We ran LDA on Li2MgZn [Fm-3m] and found that its mean density of states in a window of roughly ±0.2 eV centred on EF is 0.343 states/eV per atom and its mean Fermi speed is 9.457 10⁵ m/s.
When tetragonal SnIn2AgAu2 [P-4m2] (-1.5% (001) biaxial strain) is calculated with HSE12s, the mean density of states in a window of roughly ±0.2 eV centred on EF is 0.280 states/eV per atom and the direction-averaged in-plane stress σip (positive for tension) is -1.026 GPa.
We ran mBEEF on rhombohedral Fe3Cd2Si [R-3m] (+0.8% (0001) biaxial strain) and found that its mean density of states in a window of roughly ±0.2 eV centred on EF is 0.470 states/eV per atom, its spin polarization around the Fermi energy is -29.06 %, its max. atomic spin moment ms is 2.582 μ_B, its strain energy is 0.877 meV per atom and its direction-averaged in-plane stress σip (positive for tension) is 1.562 GPa.
We ran r²SCAN on tetragonal Al4Co5Ge [P4/mmm] and found that its mean density of states in a window of roughly ±0.2 eV centred on EF is 0.338 states/eV per atom, its spin polarization around the Fermi energy is 32.90 % and its max. atomic spin moment ms is 0.756 μ_B.
When ZnRh2In [Fm-3m] is calculated with SG4, the mean density of states in a window of roughly ±0.2 eV centred on EF is 0.320 states/eV per atom and the mean Fermi speed is 6.751 10⁵ m/s.
We ran PBEsol on tetragonal SnZnZr4 [I422] and found that its mean density of states in a window of roughly ±0.2 eV centred on EF is 1.059 states/eV per atom, its VRH shear modulus G is 50.33 GPa, its Young's modulus (Voigt–Reuss–Hill average) is 131.1 GPa, its elastic modulus C11 is 151.8 GPa, its elastic modulus C12 is 87.22 GPa and its elastic modulus C13 is 89.19 GPa.
When cubic Sn2Rh [Fm-3m] (-1% (001) biaxial strain) is calculated with N12, the mean density of states in a window of roughly ±0.2 eV centred on EF is 0.380 states/eV per atom, the mean Fermi speed is 8.434 10⁵ m/s, the strain energy is 2.023 meV per atom and the direction-averaged in-plane stress σip (positive for tension) is -1.536 GPa.
We ran LDA on cubic IrNiHf2 [Fm-3m] and found that its mean density of states in a window of roughly ±0.2 eV centred on EF is 0.818 states/eV per atom.
When cubic Ta [Im-3m] (uniaxial strain ε = +1.2% along [111]) is calculated with r²SCAN, the mean density of states in a window of roughly ±0.2 eV centred on EF is 1.291 states/eV per atom, the mean Fermi speed is 6.065 10⁵ m/s, the free-carrier plasma energy averaged over all directions is 8.796 eV, the unscreened plasma energy in the basal plane is 8.806 eV, the c-axis unscreened plasma energy is 8.775 eV and the mean ρ0 × λ over crystal directions is 4.356 10⁻¹⁶ Ω m². When unstrained Ta (Im-3m) is measured, the plasma energy is 6.2 eV.
We ran MS-PBEl on MoRu [Pmma] (on the lattice of MoPt) and found that its mean density of states in a window of roughly ±0.2 eV centred on EF is 1.316 states/eV per atom.
We ran r²SCAN on cubic AlInO3 [Pm-3m] and found that its mean density of states in a window of roughly ±0.2 eV centred on EF is 0.225 states/eV per atom.
We ran optPBE-vdW on orthorhombic Ga2YLa [Amm2] and found that its mean density of states in a window of roughly ±0.2 eV centred on EF is 0.798 states/eV per atom and its mean Fermi speed is 2.362 10⁵ m/s.
When tetragonal PdPtNi2 [P4/mmm] is calculated with SCAN, the mean density of states in a window of roughly ±0.2 eV centred on EF is 0.986 states/eV per atom, the mean Fermi speed is 3.631 10⁵ m/s, the spin polarization around the Fermi energy is -63.27 % and the max. atomic spin moment ms is 0.975 μ_B.
When monoclinic SnAu2Cu3 [C2/m] (-3% (010) biaxial strain) is calculated with PBEsol, the mean density of states in a window of roughly ±0.2 eV centred on EF is 0.313 states/eV per atom, the strain energy is 3.993 meV per atom and the direction-averaged in-plane stress σip (positive for tension) is -1.317 GPa.
We ran TM on BaAu3Ge [I4mm] (remark: doubtful: the cell isn't fully relaxed) and found that its mean density of states in a window of roughly ±0.2 eV centred on EF is 0.396 states/eV per atom.
When orthorhombic Zn4AgIr2 [Cmmm] is calculated with r²SCAN, the mean density of states in a window of roughly ±0.2 eV centred on EF is 0.245 states/eV per atom.
We ran r²SCAN on BaZnSnSi2 [I-4m2] (on the lattice of BaZnAlSi2) and found that its mean density of states in a window of roughly ±0.2 eV centred on EF is 0.466 states/eV per atom, its free-carrier plasma energy averaged over all directions is 5.018 eV, its unscreened plasma energy in the basal plane is 4.778 eV, its c-axis unscreened plasma energy is 5.467 eV, its mean ρ0 × λ over crystal directions is 13.48 10⁻¹⁶ Ω m² and its ρλ perpendicular to the c-axis is 16.52 10⁻¹⁶ Ω m².
When monoclinic ReMo2SSe5 [Cm] (-2.4% equibiaxial strain in (001), other strain components zero) is calculated with mBEEF, the mean density of states in a window of roughly ±0.2 eV centred on EF is 0.422 states/eV per atom.
We ran PBEsol on tetragonal Ag4TiMg3 [P4/mmm] (cell parameters taken from Mg3ScAg4) and found that its mean density of states in a window of roughly ±0.2 eV centred on EF is 0.632 states/eV per atom.
When In3AlN3As [P3m1] is calculated with LAK, the mean density of states in a window of roughly ±0.2 eV centred on EF is 0.061 states/eV per atom.
When rhombohedral RhNb4 [R-3m] is calculated with rMGGAC, the mean density of states in a window of roughly ±0.2 eV centred on EF is 0.789 states/eV per atom.
When trigonal In3NiCu [P3m1] is calculated with PBEsol, the mean density of states in a window of roughly ±0.2 eV centred on EF is 0.218 states/eV per atom, the VRH shear modulus G is 42.15 GPa, the Young's modulus (Voigt–Reuss–Hill average) is 110.4 GPa, the elastic modulus C11 is 138.7 GPa, the elastic modulus C12 is 81.71 GPa and the elastic modulus C13 is 55.85 GPa.
When hexagonal Cu3Pt2Sr [P6/mmm] (cell parameters taken from SrPt2Au3) is calculated with r²SCAN, the mean density of states in a window of roughly ±0.2 eV centred on EF is 0.375 states/eV per atom, the free-carrier plasma energy averaged over all directions is 4.950 eV, the unscreened plasma energy in the basal plane is 4.354 eV, the c-axis unscreened plasma energy is 5.965 eV, the mean ρ0 × λ over crystal directions is 15.12 10⁻¹⁶ Ω m² and the ρλ perpendicular to the c-axis is 18.57 10⁻¹⁶ Ω m².
When orthorhombic SnGa2CuSr [Imm2] (cell parameters taken from SrAuGa2Sn) is calculated with PBEsol, the mean density of states in a window of roughly ±0.2 eV centred on EF is 0.358 states/eV per atom, the free-carrier plasma energy averaged over all directions is 5.196 eV and the mean ρ0 × λ over crystal directions is 14.96 10⁻¹⁶ Ω m².
When orthorhombic MoNb4Ta [Cmmm] is calculated with HSE06, the mean density of states in a window of roughly ±0.2 eV centred on EF is 0.941 states/eV per atom.
We ran WC on SrFeCoSi2 [I-4m2] (+2.25% biaxial strain in the (001) plane, other dimensions held) and found that its mean density of states in a window of roughly ±0.2 eV centred on EF is 0.577 states/eV per atom.
When TaNbPt [Fmmm] is calculated with LDA, the mean density of states in a window of roughly ±0.2 eV centred on EF is 0.873 states/eV per atom.
When monoclinic PbSbTe3 [P21/m] is calculated with rVV10, the mean density of states in a window of roughly ±0.2 eV centred on EF is 0.618 states/eV per atom.
When tetragonal PbZnAg2Te4 [I-42m] (2 GPa) is calculated with TM, the mean density of states in a window of roughly ±0.2 eV centred on EF is 0.302 states/eV per atom.
When dhcp Pd (uniaxial strain ε = +1.6% along [11-20]) is calculated with HSE12s, the mean density of states in a window of roughly ±0.2 eV centred on EF is 1.066 states/eV per atom, the mean Fermi speed is 4.232 10⁵ m/s, the strain energy is -19.80 meV per atom and the uniaxial normal stress (compression negative) is -3.464 GPa.
When TaNbGe2Si2 [C2/m] is calculated with HSE06, the mean density of states in a window of roughly ±0.2 eV centred on EF is 0.239 states/eV per atom.
We ran HSE06 on tetragonal ZnAgY4 [P4/mmm] and found that its mean density of states in a window of roughly ±0.2 eV centred on EF is 0.766 states/eV per atom, its VRH shear modulus G is 34.07 GPa, its Young's modulus (Voigt–Reuss–Hill average) is 83.98 GPa, its elastic modulus C11 is 94.02 GPa, its elastic modulus C12 is 30.60 GPa and its elastic modulus C13 is 33.86 GPa.